Calculated properties

r2SCAN run on orthorhombic V₁₂GaSi₃ (Pmmm, orthorhombic) finished: plasma frequency ω_p = 2.78 eV, RMS Fermi velocity = 1.87 ×10⁵ m/s, λ × ρ_0 = 13.2 ×10⁻¹⁶ Ω m², plasma frequency along the direction where it is lowest = 2.75 eV, maximum Drude plasma frequency = 2.82 eV, best-axis ρλ = 13.0 ×10⁻¹⁶ Ω m²
r2SCAN run on monoclinic IrPt₅ (C2/m, monoclinic) finished: plasma frequency ω_p = 6.24 eV, RMS Fermi velocity = 3.86 ×10⁵ m/s, λ × ρ_0 = 5.60 ×10⁻¹⁶ Ω m², plasma frequency along the direction where it is lowest = 5.20 eV, maximum Drude plasma frequency = 7.06 eV, best-axis ρλ = 4.30 ×10⁻¹⁶ Ω m²
r2SCAN run on ScNb2Pd9 (I4/mmm) finished: plasma frequency ω_p = 3.66 eV, RMS Fermi velocity = 4.96 ×10⁵ m/s, λ × ρ_0 = 19.5 ×10⁻¹⁶ Ω m², plasma frequency along the direction where it is lowest = 2.90 eV, maximum Drude plasma frequency = 3.98 eV, best-axis ρλ = 16.2 ×10⁻¹⁶ Ω m²
r2SCAN run on orthorhombic Ca₂Pt₆GeP (Pmmn, orthorhombic) finished: plasma frequency ω_p = 3.52 eV, RMS Fermi velocity = 4.55 ×10⁵ m/s, λ × ρ_0 = 19.8 ×10⁻¹⁶ Ω m², plasma frequency along the direction where it is lowest = 3.05 eV, maximum Drude plasma frequency = 3.76 eV, best-axis ρλ = 16.4 ×10⁻¹⁶ Ω m²
r2SCAN run on orthorhombic CaPt₂AuO₆ (Cmmm, orthorhombic) finished: plasma frequency ω_p = 2.40 eV, RMS Fermi velocity = 3.50 ×10⁵ m/s, λ × ρ_0 = 32.0 ×10⁻¹⁶ Ω m², plasma frequency along the direction where it is lowest = 1.23 eV, maximum Drude plasma frequency = 3.13 eV, best-axis ρλ = 20.6 ×10⁻¹⁶ Ω m²
r2SCAN run on tetragonal TmFe₂Ge₂ (I4/mmm, tetragonal) finished: plasma frequency ω_p = 3.97 eV, RMS Fermi velocity = 5.70 ×10⁵ m/s, λ × ρ_0 = 19.8 ×10⁻¹⁶ Ω m², plasma frequency along the direction where it is lowest = 3.74 eV, maximum Drude plasma frequency = 4.38 eV, best-axis ρλ = 18.5 ×10⁻¹⁶ Ω m²
r2SCAN+rVV10 run on tetragonal SrNbP (P4/nmm, tetragonal) finished: plasma frequency ω_p = 2.31 eV, RMS Fermi velocity = 4.84 ×10⁵ m/s, λ × ρ_0 = 49.3 ×10⁻¹⁶ Ω m², plasma frequency along the direction where it is lowest = 0.92 eV, maximum Drude plasma frequency = 2.75 eV, best-axis ρλ = 35.4 ×10⁻¹⁶ Ω m²
r2SCAN run on tetragonal Ta₃Zn (P4/mmm, tetragonal) finished: plasma frequency ω_p = 4.89 eV, RMS Fermi velocity = 4.42 ×10⁵ m/s, λ × ρ_0 = 9.73 ×10⁻¹⁶ Ω m², plasma frequency along the direction where it is lowest = 4.46 eV, maximum Drude plasma frequency = 5.09 eV, best-axis ρλ = 8.84 ×10⁻¹⁶ Ω m²
r2SCAN run on Mg2Au9 (C2/m) finished: plasma frequency ω_p = 6.51 eV, RMS Fermi velocity = 10.7 ×10⁵ m/s, λ × ρ_0 = 13.0 ×10⁻¹⁶ Ω m², plasma frequency along the direction where it is lowest = 6.09 eV, maximum Drude plasma frequency = 6.73 eV, best-axis ρλ = 12.0 ×10⁻¹⁶ Ω m²
r2SCAN run on monoclinic Sr₃PdAu₃ (C2/m, monoclinic) finished: plasma frequency ω_p = 3.03 eV, RMS Fermi velocity = 5.04 ×10⁵ m/s, λ × ρ_0 = 29.8 ×10⁻¹⁶ Ω m², plasma frequency along the direction where it is lowest = 2.77 eV, maximum Drude plasma frequency = 3.28 eV, best-axis ρλ = 26.8 ×10⁻¹⁶ Ω m²
r2SCAN run on orthorhombic ZrRhZn (Cmcm, orthorhombic) finished: plasma frequency ω_p = 4.79 eV, RMS Fermi velocity = 5.54 ×10⁵ m/s, λ × ρ_0 = 13.2 ×10⁻¹⁶ Ω m², plasma frequency along the direction where it is lowest = 3.68 eV, maximum Drude plasma frequency = 5.70 eV, best-axis ρλ = 10.5 ×10⁻¹⁶ Ω m²
r2SCAN run on PtZn5 (C2/m) finished: plasma frequency ω_p = 7.58 eV, RMS Fermi velocity = 11.9 ×10⁵ m/s, λ × ρ_0 = 10.4 ×10⁻¹⁶ Ω m², plasma frequency along the direction where it is lowest = 7.12 eV, maximum Drude plasma frequency = 8.10 eV, best-axis ρλ = 9.32 ×10⁻¹⁶ Ω m²